| Formula | System | Functional | Result |
|---|---|---|---|
| gaseous MgCp2 | - | PBE0-D3(BJ) | electric dipole moment 0.01 D; E_HOMO -6.36 eV; calculated HOMO/LUMO gap, ΔEH-L 6.09 eV; ZPE correction to the electronic energy 439.6 kJ/mol; standard molar entropy S°_m(298 K) 390 J/(mol K); harmonic wavenumber of the strongest infrared band 797 cm^-1 |
| gaseous Si(NH2)(NMe2) | name: amido(dimethylamido)silicon | ωB97M-V without VV10//ωB97X-D3(BJ) | μ 1.95 D |
| gaseous HfCl3(NEt2) | - | PBE0-D3(BJ) | electric dipole moment 3.71 D; E_HOMO -7.25 eV; calculated HOMO/LUMO gap, ΔEH-L 5.91 eV; ZPE correction to the electronic energy 373.5 kJ/mol; standard molar entropy S°_m(298 K) 504 J/(mol K); harmonic wavenumber of the strongest infrared band 3134 cm^-1 |
| gaseous RuClBr3 | name: tribromochlororuthenium | ωB97M-V without VV10//ωB97X-D3(BJ) | μ 0.24 D |